DFT results

CoPtNi₂Al₂ in P4mm
functional: PET-OMat-S (machine-learned potential)
elastic stiffness constant C44: 124.6 GPa
ν_VRH: 0.362
vL (polycrystal): 5.037 km s⁻¹
S-wave velocity of the polycrystalline material: 2.342 km s⁻¹
elastic Debye temperature θD: 339.3 K

ScRu₂P₂ (1 0 0) surface in I4/mmm, 7.9 Å thin film
functional: r²SCAN+SOC
E_surf: 2.05 J/m^2

Sc4AsTe3 in Cmmm, P substituting for As, 1 in 4
functional: DFT-r2SCAN
ΔE_sub: -0.35 eV

SrPtCu₄ in P-6m2, Ni atom occupying a Cu lattice site (6-fold site), sublattice concentration 1/24
functional: DFT-r2SCAN
electronic DOS in a window of about ±0.4 eV centered on the Fermi energy: 0.306 states/eV per atom

W₆CoNi₃Al₆ in P-6
functional: DFT-r2SCAN
remark: doubtful: the cell and its end members may not have kept one structure
mixing energy relative to W₃Co₂Al₃ and W₃Ni₂Al₃ in the P-62m structure: 3.024 meV/atom

CaTl₂Br₄ (1 0 0) surface in C2/m, 12.2 Å thin film
functional: SevenNet-0 (machine-learned potential)
E_surf: 0.05 J/m^2

Pt₇Ag in Fm-3m, neutral Ag antisite on the Pt site (next to 12 Pt), 32-atom host supercell
functional: r²SCAN+SOC
electronic DOS in a window of about ±0.4 eV centered on the Fermi energy: 1.027 states/eV per atom

Ti₂Fe (1 1 0) surface in I4/mmm, 10.4 Å thin film
functional: DFT-r2SCAN
average distance from each atom to its closest neighbor: 2.455 Å
slab thickness d between the centres of the outermost atoms: 8.336 Å
shortest interatomic distance d_min: 2.411 Å